Task: estimate the PET-MAD-S 1.6 (machine-learned potential) result for HfTi2Pt4Bi4 (space group I-42m, no. 121).
Answer: energy of formation -0.58 eV per atom

Task: estimate the DFT-PBEsol result for MoW2Ru3Ni6 (space group C2/m, no. 12).
Answer: energy of formation -0.05 eV per atom

Task: estimate the PET-OMAD-S (machine-learned potential) result for BaCa3Pd (space group Pm-3m, no. 221).
Answer: energy of formation -0.29 eV per atom

Q: What does WC give for Hf2ZnGa3 (space group R-3m) (remark: doubtful: it includes the strain energy of another functional's geometry)?
A: The energy of formation is -0.45 eV per atom.

Task: estimate the r2SCAN+D3(BJ) result for ordered Hf0.5Zr0.5Br4 (space group P2, no. 3).
Answer: energy of formation -1.81 eV per atom

Q: What does DFT (LDA) give for PtIrSi (space group F-43m)?
A: The energy of formation is -0.66 eV per atom.

Q: What does DFT-PBEsol give for ZnNi2Ga (space group P4/mmm)?
A: The energy of formation is -0.36 eV per atom.

Task: estimate the SG4 result for V2NbMoC3 (space group R3m, no. 160).
Answer: energy of formation -0.38 eV per atom

Task: estimate the hybrid DFT (HSE06) result for Na2HgSiS4 (space group I-42m).
Answer: energy of formation -0.87 eV per atom

Q: What does PET-OMAD-S (machine-learned potential) give for ZnPb3S2Se2 (space group Pmm2)?
A: The energy of formation is -0.46 eV per atom.

Task: estimate the DFT (r2SCAN) result for ordered AlP0.5As0.25Sb0.25 (space group P-42m, no. 111).
Answer: energy of formation -0.54 eV per atom

Q: What does DFT (r2SCAN) give for BaRhIrAl2 (space group I-4m2, no. 119)?
A: The energy of formation is -0.70 eV per atom.

Task: estimate the SevenNet-0 (machine-learned potential) result for Pb2Nb2O7 (space group Cmc21).
Answer: energy of formation -2.13 eV per atom

Q: What does DFT (r2SCAN) give for Mg4LaGa3 (space group P4/mmm, no. 123)?
A: The energy of formation is -0.39 eV per atom.

Q: What does PET-OMat-S (machine-learned potential) give for ScRuNiAl (space group F-43m, no. 216)?
A: The energy of formation is -0.62 eV per atom.

Task: estimate the DFT-PBEsol result for LaPdSi (space group I41md).
Answer: energy of formation -0.95 eV per atom

Task: estimate the DFT (r2SCAN) result for CaSc2ZrO6 (space group R3, no. 146).
Answer: energy of formation -3.69 eV per atom

Q: What does MS2 give for Li3YAs2 (space group P-3m1, no. 164)?
A: The energy of formation is -1.08 eV per atom.

Q: What does SevenNet-0 (machine-learned potential) give for BaLaZnNbO6 (space group P1)?
A: The energy of formation is -2.71 eV per atom.

Task: estimate the r2SCAN+D3(BJ)-ATM result for AgTaO3 (silver tantalate) (space group R-3c, no. 167).
Answer: energy of formation -2.24 eV per atom

Q: What does MS0 give for PtAgCu2 (space group P2/m, no. 10) (remark: doubtful: it includes the strain energy of another functional's geometry)?
A: The energy of formation is 0.01 eV per atom.

Q: What does DFT (r2SCAN) give for ZrMo2SiC4 (space group P3m1, no. 156)?
A: The energy of formation is 0.02 eV per atom.

Q: What does DFT (LDA) give for In2Ga3AlAs6 (space group P3m1, no. 156) (remark: doubtful: it includes the strain energy of another functional's geometry)?
A: The energy of formation is -0.26 eV per atom.

Q: What does DFT (r2SCAN) give for LaRhSn3 (space group I4mm, no. 107)?
A: The energy of formation is -0.70 eV per atom.